formula & symmetry & system & theory & remark & surface energy per unit area [J m⁻²] \\
\hline
YF3 & P-3c1 & (0001) surface, 10.4 Å film & SCAN+rVV10 & doubtful: it includes the strain energy of another functional's geometry & 0.80 \\
Ga4P3Sb & Cm & (010) surface, 5.9 Å film & DFT (PBEsol) & - & 0.76 \\
(101)-oriented YHf2Rh3 surface & P4/mmm & 9.2 Å thin film & r²SCAN+SOC & doubtful: it includes the strain energy of another functional's geometry & 2.01 \\
(11-20)-oriented UAuSn surface & P63/mmc & 5.0 Å thin film & DFT (r2SCAN) & - & 0.90 \\
(11-20)-oriented KZn4P3 surface & R-3m & 4.0 Å thin film & DFT (r2SCAN) & - & 0.50 \\
(100)-oriented Ti2NbC2N surface & I4mm & 9.2 Å thin film & hybrid DFT (HSE06) & doubtful: it includes the strain energy of another functional's geometry & 3.35 \\
(11-20)-oriented GeSi3C surface & R-3m & 7.2 Å thin film & DFT (LDA) & doubtful: it includes the strain energy of another functional's geometry & 1.27 \\
Ta2SnO6 & C2/m & (110) surface, 14.1 Å film & r²SCAN+rVV10 & doubtful: it includes the strain energy of another functional's geometry & 0.67 \\
(101)-oriented AgAl4 surface & I4/mmm & 5.7 Å thin film & DFT (PBEsol) & - & 1.03 \\
BaLaAu2Sn2 & P-3m1 & (11-20) surface, 9.6 Å film & r²SCAN+SOC & doubtful: it includes the strain energy of another functional's geometry & 0.82 \\
(001)-oriented CaNi4Ge6 surface & I-42m & 8.7 Å thin film & hybrid DFT (HSE06) & doubtful: it includes the strain energy of another functional's geometry & 0.71 \\
(100)-oriented SrMg4 surface & I4/m & 10.8 Å thin film & PET-OMAD-S (machine-learned potential) & doubtful: the cells may differ in a second way, such as a distortion that only some of them made, so their differences needn't come from the stated change & 0.46 \\
HfNbTi2C4 & Cm & (010) surface, 4.7 Å film & r²SCAN+D3(BJ)-ATM & - & 4.05 \\
(10-10)-oriented D019 MoIr3 surface & - & 9.5 Å thin film & PET-MAD-S 1.6 (machine-learned potential) & - & 3.11 \\
Hf2Ti4In2C & I4/mmm & (101) surface, 19.6 Å film & vdW-DF3-opt2 & doubtful: it includes the strain energy of another functional's geometry & 1.81 \\
(10-10)-oriented NaICl2 surface & P63/mmc & 11.4 Å thin film & PET-OMAD-S (machine-learned potential) & - & 0.07 \\
(001)-oriented GdRu4Sn6 surface & I-42m & 9.8 Å thin film & SevenNet-l3i5 (machine-learned potential) & - & 0.93 \\
(101)-oriented CsCuF3 surface & P4/mbm & 11.7 Å thin film & SOGGA & doubtful: it includes the strain energy of another functional's geometry & 0.33 \\
(110)-oriented Pd2AgSn surface & Fm-3m & 9.0 Å thin film & DFT (r2SCAN) & - & 1.03 \\
(100)-oriented Zr8Au surface & I4/mmm & 9.6 Å thin film & DFT (LDA) & doubtful: it includes the strain energy of another functional's geometry & 2.13 \\
(001)-oriented VB3 surface & C2/m & 16.5 Å thin film & mBEEF & doubtful: it includes the strain energy of another functional's geometry & 3.58 \\
Ag8As & I4/mmm & (100) surface, 8.7 Å film & DFT (LDA) & doubtful: it includes the strain energy of another functional's geometry & 1.41 \\
(100)-oriented NdRuAsO surface & P4/nmm & 4.0 Å thin film & DFT (PBEsol) & - & 1.44 \\
(100)-oriented BeZn2Te3 surface & Imm2 & 4.2 Å thin film & DFT (PBEsol) & - & 0.31 \\